{"compound": "Sc8Te4Se3S", "space_group": "R-3m", "method": "DFT (r2SCAN)", "bare Drude plasma energy [eV]": 1.67, "smallest eigenvalue of the unscreened plasma frequency tensor [eV]": 1.07, "ħω of the lowest plasmon [eV]": 17.55, "plasmonic quality factor −ε_1/ε_2 at 633 nm": 0.05, "fraction of incident sunlight absorbed by an opaque specimen [%]": 54, "T_vis of a 10 nm film [%]": 52}
{"compound": "Ta8NbMo2", "space_group": "#12", "method": "DFT (r2SCAN)", "DOS at the Fermi level [per eV per atom]": 0.99}
{"compound": "Mg2ScUO6", "space_group": "R3", "method": "r2SCAN+U", "O 2p orbital occupancy per atom": 5.0, "occupied O 2p band centre relative to the VBM [eV]": -3.01}
{"compound": "MgNi2In4", "space_group": "#166", "method": "DFT (r2SCAN)", "400–700 nm absorption cross section per volume of a sphere in water in the small-particle limit [μm²/μm³]": 16, "700–1350 nm absorption cross section per volume of a sphere in water in the small-particle limit [μm²/μm³]": 4.1}
{"compound": "NaAg2HCl4", "space_group": "#42", "method": "DFT (r2SCAN)", "Ag 4d orbital occupancy per atom": 9.9, "occupied Ag 4d band centre relative to the VBM [eV]": -2.44, "H 1s orbital occupancy per atom": 0.5, "occupied H 1s band centre relative to the VBM [eV]": -7.24, "Cl 3p orbital occupancy per atom": 5.6, "occupied Cl 3p band centre relative to the VBM [eV]": -3.50}
{"compound": "La3Ni2Sn4", "space_group": "#12", "method": "DFT (r2SCAN)", "average atomic basin volume of lanthanum from Bader analysis [Å3]": 24.2, "average atomic basin volume of nickel from Bader analysis [Å3]": 16.8, "average atomic basin volume of tin from Bader analysis [Å3]": 30.5}
{"compound": "TiZn2Si", "space_group": "P4/mmm", "method": "DFT (r2SCAN)", "400–700 nm absorption cross section per volume of a sphere in water in the small-particle limit [μm²/μm³]": 12, "700–1350 nm absorption cross section per volume of a sphere in water in the small-particle limit [μm²/μm³]": 6.5}
{"compound": "Mn2Fe21B6", "space_group": "#225", "method": "DFT (r2SCAN)", "average Bader charge of Mn [e]": 0.59, "average Bader charge of Fe [e]": 0.19, "average Bader charge of B [e]": -0.88}
{"compound": "Li5TaO5", "space_group": "#12", "method": "DFT (r2SCAN)", "effective mass of electrons [m0]": 1.20}
{"compound": "Sr3RhO6", "space_group": "#148", "method": "DFT (r2SCAN)", "Rh 4d orbital occupancy per atom": 6.4, "occupied Rh 4d band centre relative to the VBM [eV]": -4.62, "O 2p orbital occupancy per atom": 5.0, "occupied O 2p band centre relative to the VBM [eV]": -1.70}
{"compound": "Ca3Ti8S16", "space_group": "#12", "method": "DFT (r2SCAN)", "volume [Å^3/atom]": 21.1}
{"compound": "Hf3ZrAs2P2", "space_group": "#156", "method": "DFT (r2SCAN)", "average atomic basin volume of hafnium from Bader analysis [Å3]": 13.6, "average atomic basin volume of zirconium from Bader analysis [Å3]": 13.9, "average atomic basin volume of arsenic from Bader analysis [Å3]": 25.5, "average atomic basin volume of phosphorus from Bader analysis [Å3]": 22.7}
{"compound": "cadmium hexacyanoruthenate(II) (Cd2Ru(CN)6)", "space_group": "#162", "method": "DFT (r2SCAN)", "electron effective mass in the ab plane [m0]": 0.85, "electron effective mass along c [m0]": 0.84}
{"compound": "K2CuBr5", "space_group": "#107", "method": "r2SCAN+rVV10", "DOS effective mass m_d* of the conduction band [m0]": 2.0, "CB effective density of states at 300 K [cm⁻³]": 7.2e+19, "energy separation between the two lowest conduction bands [eV]": 3.72, "hole effective mass m_p* [m0]": 1.4, "effective hole mass for density of states calculations [m0]": 5.2, "valence-band effective DOS at 300 K [cm⁻³]": 3e+20}
{"compound": "CaLaSn", "space_group": "#129", "method": "DFT (r2SCAN)", "Ca–Sn nearest-neighbor distance [angstrom]": 3.30, "La–Sn nearest-neighbor distance [angstrom]": 3.33}
{"compound": "K3Pb2Cl8", "space_group": "#2", "method": "r2SCAN+rVV10", "Pb–Cl nearest-neighbor distance [angstrom]": 2.69, "K–Cl nearest-neighbor distance [angstrom]": 3.03}